Computed values

At the r2SCAN+rVV10 level, polar o-HfO2 co-doped on the cation sublattice with Y (12.5%) and Mo (6.25%) (no applied stress, one SQS realization with cell contents Hf26Y4Mo2O64) shows an effective CN of Y of 6.7, a mean bond length around Y of 2.261 Å, an effective CN of Hf of 6.6, a mean bond length around Hf of 2.128 Å, an effective CN of Mo of 5.2 and a mean bond length around Mo of 1.907 Å.